Calculated properties

Ti2W2Ru intermetallic [I4/mmm, tetragonal]
functional: DFT-LDA
N(E) within ~0.2 eV of EF: 0.566 states/eV per atom

Heusler HfPd2Sn [Fm-3m]
functional: DFT-LDA
N(E) within ~0.2 eV of EF: 0.397 states/eV per atom
Fermi velocity averaged over the Fermi surface: 5.290 10⁵ m/s

AGSe [R-3m, rhombohedral]
functional: DFT (PBEsol)
N(E) within ~0.2 eV of EF: 0.055 states/eV per atom

YScSb [P4/nmm]
functional: vdW-DF-cx
N(E) within ~0.2 eV of EF: 0.866 states/eV per atom

SrLaCuIn intermetallic [F-43m, cubic]
functional: r2SCAN+SOC
N(E) within ~0.2 eV of EF: 0.715 states/eV per atom
Fermi velocity averaged over the Fermi surface: 4.170 10⁵ m/s

NiAu [P4/nmm], at 8 GPa
functional: hybrid DFT (HSE06)
remark: doubtful: the cell isn't fully relaxed
N(E) within ~0.2 eV of EF: 0.342 states/eV per atom
spin polarisation of the electronic states near the Fermi level: -39.12 %
maximum site-projected spin moment: 0.985 μ_B

W2Nb intermetallic [Cmcm, orthorhombic], +2.4% biaxial strain in the (100) plane
functional: DFT-LDA
N(E) within ~0.2 eV of EF: 0.442 states/eV per atom
total energy per atom referenced to zero strain: 29.37 meV atom⁻¹
average in-plane stress (tensile positive): 11.99 GPa

1T-titanium disulfide, -1% uniaxial strain along [11-20]
functional: r2SCAN+D3(BJ)
N(E) within ~0.2 eV of EF: 0.072 states/eV per atom
total energy per atom referenced to zero strain: 0.904 meV atom⁻¹
longitudinal stress in uniaxial tension (+) or compression (−): -1.447 GPa

lead titanium niobium oxide Pb2TiNbO6 [P4/mmm, tetragonal], -1% biaxial strain in the (001) plane
functional: AM05
N(E) within ~0.2 eV of EF: 0.239 states/eV per atom

Cu2Sr2SiGe [P-6m2, hexagonal]
functional: hybrid DFT (HSE06)
N(E) within ~0.2 eV of EF: 0.436 states/eV per atom
Hill-averaged shear modulus GH: 14.26 GPa
polycrystalline Young's modulus (Hill): 39.41 GPa
C11: 83.98 GPa
C12: 78.63 GPa
C13: 21.74 GPa

HfV2S4Se2 [P-3m1], on the lattice of TiV2S4Se2
functional: r2SCAN+rVV10
N(E) within ~0.2 eV of EF: 0.316 states/eV per atom
spin polarisation of the electronic states near the Fermi level: 80.65 %
maximum site-projected spin moment: 1.199 μ_B

Sn2GeSi [Pmm2, orthorhombic], at 0.5 GPa
functional: DFT (PBEsol)
N(E) within ~0.2 eV of EF: 0.068 states/eV per atom